Calculated properties

crystal; space group; system; functional; remark; result
CH3O-covered Co/Si-terminated CoSi(100); -; 1.17 nm² cell; RPBE//rev-vdW-DF2; not checked against measurements; "mean formation energy per adsorbate (0.9 per nm², against CH4(g), H2O(g) and H2(g)) 0.79 eV; mean formation energy per adsorbate (2.6 per nm², against CH4(g), H2O(g) and H2(g)) 0.88 eV; mean formation energy per adsorbate (5.1 per nm², against CH4(g), H2O(g) and H2(g)) 0.95 eV; mean formation energy per adsorbate (6.0 per nm², against CH4(g), H2O(g) and H2(g)) 1.08 eV"
zinc blende Al0.75Sc0.25N with Lu on 8.33% of the cation sites; -; stress-free, one quasi-random Al32Sc12Lu4N48 cell; r2SCAN+rVV10; -; "mean Bader charge of Al 2.48 e; mean Bader charge of Sc 1.86 e; mean Bader charge of Lu 1.90 e; mean Bader charge of N -2.28 e"
a-Ga2O3; -; "Ga atom (neighbours O at 1.78, 1.88, 1.91 and 1.94 Å; nearest metal Ga at 2.79 Å; 1.91 Å from the defect) at an O vacancy (charge +1; the missing O was bonded to 3 Ga; nearest metals Ga at 1.8 Å, Ga at 1.8 Å, Ga at 1.9 Å, Ga at 3.4 Å and Ga at 3.5 Å)"; r2SCAN meta-GGA; "a learned potential made the glass; this form is never the stable one in HSE06"; "net s spin on the atom (in its PAW sphere) 0.001 electrons; net p spin on the atom (in its PAW sphere) 0.005 electrons; net d spin on the atom (in its PAW sphere) 0.008 electrons"
near-interfacial V_O defect with one N atom added, a-Al2O3 on a-InGaZnO4; -; 1.5 Å into the amorphous InGaZnO4 from interface 1; HSE06 hybrid DFT; "one site in one model; the glass itself may hold the carrier; the passivant doesn't stay bonded at the defect; the defect moves or rebonds away from this site; a nearby site is lower; a lower state of another sort isn't counted; its depth differs with its charge; this method missed its lab check"; transition level above valence band of amorphous InGaZnO4 (+4/+3) 1.64 eV
P42/nmc-phase HfO2 whose cation sites are 3.12% Co and whose O sites are 1.56% vacant, the vacancies compensating the dopant; -; stress-free, one quasi-random Hf31CoO63 cell; HSE06 on r2SCAN+rVV10 geometries; the same calculation in r2SCAN+rVV10 missed its lab check; energy relative to the polar Pca21 phase 55.8 meV per formula unit
LuCoC2; Amm2; r2SCAN structure, axes a < b < c; LAK; -; ballistic conductance per area (across the (111) plane) 0.389 ×10¹⁵ S/m²
a-Si3N4 with 4.3 NH2/nm² and 4.3 NH/nm²; -; "reaction [C8H17O3P]H* + MoCl5 → [C8H17O3P]MoCl4* + HCl at a full inhibitor layer of octylphosphonic acid (bound by OctPO3H2 + NH2* → PC8H18O3* + NH3; 4.3 per nm²), less one molecule per cell,, 1.16 nm² cell, gas at 10 Pa"; transition-state theory on rev-vdW-DF2//r2SCAN+rVV10; "not checked against measurements; a chelated product may be lower; an unconfirmed saddle; its edge-sharing tetrahedra may be unusually reactive; one patch of a glass that a learned potential made; the reference layer relaxed to a lower form; the separated products may be too high; the slab has a lower form; with estimated vibrations"; "log10 of the net rate per site in s⁻¹, ignoring competing reactions (250 °C) -6.8; log10 of the net rate per site in s⁻¹, ignoring competing reactions (400 °C) -5.5; log10 of the net rate per site in s⁻¹, ignoring competing reactions (550 °C) -4.6"
unimolecular decomposition TiOI2⁻ → O⁻ + TiI2 in vacuum; -; -; ωB97M-V//ωB97X-D3(BJ); "not checked against measurements; unsure, as CCSD(T) disagrees"; dissociation energy at 0 K 7.70 eV